{"compound": "monoclinic Ti₂O₇S", "space_group": "C2/m", "method": "r2SCAN+rVV10", "computed Eg^dir [eV]": 3.60}
{"compound": "orthorhombic CmPS₃", "space_group": "P2₁2₁2₁", "method": "r2SCAN+rVV10", "enthalpy of formation [eV atom⁻¹]": -1.19}
{"compound": "NbCo3P2", "space_group": "P21/m", "method": "r2SCAN+rVV10", "enthalpy of formation [eV atom⁻¹]": -0.67}
{"compound": "orthorhombic TiY₂O₅", "space_group": "Pnma", "method": "r2SCAN", "enthalpy of formation [eV atom⁻¹]": -3.74}
{"compound": "Sr2PtI2", "space_group": "P-3m1", "system": "light: sun, lifetime: 1, gap: HSE06, bands: semilocal", "method": "a photovoltaic cell's simulation (drift-diffusion, with HSE06's gap and AMSET on r2SCAN's bands)", "η_cell under solar irradiation [%]": 11.8, "Voc (solar illumination) [V]": 1.10, "short-circuit photocurrent normalised to incident solar power [mA/W]": 130, "fill factor under solar illumination [%]": 82}
{"compound": "monoclinic zirconium tetrafluoride", "space_group": "P2₁/c", "system": "no spin", "method": "r2SCAN+U+rVV10", "density [g cm⁻³]": 4.69, "experiment": "ZrF4 (C2/c): density 4.5 g/cm³"}
{"compound": "Cu2ZrO4", "space_group": "P-1", "method": "r2SCAN", "volume per atom [Å^3/atom]": 11.0}
{"compound": "SrLaAl", "space_group": "P-4m2", "method": "r2SCAN", "enthalpy of formation [eV atom⁻¹]": -0.28}
{"compound": "orthorhombic Ba₂Ge", "space_group": "Pnma", "method": "r2SCAN", "shear elastic modulus [GPa]": 12, "Young's modulus [GPa]": 30}
{"compound": "tetragonal Nb₅LaBa₂O₁₅", "space_group": "P4/mbm", "method": "r2SCAN", "computed E_gap [eV]": 0.00}
{"compound": "C69N4", "space_group": "R3", "method": "r2SCAN+rVV10", "shear elastic modulus [GPa]": 116, "Young's modulus [GPa]": 279}
{"compound": "MnGaSi", "space_group": "P4/mmm", "method": "r2SCAN", "volume per atom [Å^3/atom]": 13.6}